First-principles data

CuNpCl₅ (#15) / r2SCAN+U+rVV10 / sizes of spin moments (with spin-orbit coupling, Np): 2.74 μB / net spin moment (with spin-orbit coupling): 2.88 μB per formula unit
Ni₂Pt₆Al (#12) / r²SCAN / sizes of spin moments (with spin-orbit coupling, Ni): 0.96 μB / sizes of spin moments (with spin-orbit coupling, Pt): 0.14 μB / net spin moment (with spin-orbit coupling): 2.55 μB per formula unit
Ni15PtZn4 (P4/mmm) / r²SCAN / sizes of spin moments (with spin-orbit coupling, Pt): 0.32 μB / net spin moment (with spin-orbit coupling): 7.47 μB per formula unit
Sc₂FeSnSi (#12) / r²SCAN / sizes of spin moments (with spin-orbit coupling, Fe): 2.17 μB
La₂IrO₅ (#87) / r²SCAN / sizes of spin moments (with spin-orbit coupling, Ir): 0.86 μB
PaZrMoO₆ (#163) / r2SCAN+U / sizes of spin moments (with spin-orbit coupling, Mo): 1.86 μB
RaNpS₃ (#62) / r2SCAN+rVV10 / sizes of spin moments (with spin-orbit coupling, Np): 2.73 μB / net spin moment (with spin-orbit coupling): 2.87 μB per formula unit
Gd2YIrAu2In3 (Amm2) / r²SCAN / sizes of spin moments (with spin-orbit coupling, Gd): 7.11 μB
CdPtRh₂O₆ (#65) / r²SCAN / sizes of spin moments (with spin-orbit coupling, Pt): 0.18 μB / sizes of spin moments (with spin-orbit coupling, Rh): 0.31 μB / net spin moment (with spin-orbit coupling): 1.52 μB per formula unit
K₂Hg₃IrO₆ (#12) / r²SCAN / sizes of spin moments (with spin-orbit coupling, Ir): 0.43 μB
RbNpVBr₆ (#163) / r2SCAN+U / sizes of spin moments (with spin-orbit coupling, Np): 3.65 μB / sizes of spin moments (with spin-orbit coupling, V): 2.61 μB / net spin moment (with spin-orbit coupling): 6.88 μB per formula unit
AgBiCu₂F₈ (#97) / r²SCAN / sizes of spin moments (with spin-orbit coupling, Cu): 0.75 μB
Ta₂Cr₃Fe (#166) / r²SCAN / sizes of spin moments (with spin-orbit coupling, Cr): 0.43 μB / sizes of spin moments (with spin-orbit coupling, Fe): 2.40 μB / net spin moment (with spin-orbit coupling): 3.46 μB per formula unit
Ba₈IrAu₂Zn (#10) / r²SCAN / sizes of spin moments (with spin-orbit coupling, Zn): 0.18 μB
Rb₂Cr₂SnSe₆ (#12) / r2SCAN+rVV10 / sizes of spin moments (with spin-orbit coupling, Cr): 2.90 μB
V₂IrAl (#216) / r²SCAN / sizes of spin moments (with spin-orbit coupling, Ir): 0.22 μB / net spin moment (with spin-orbit coupling): 1.97 μB per formula unit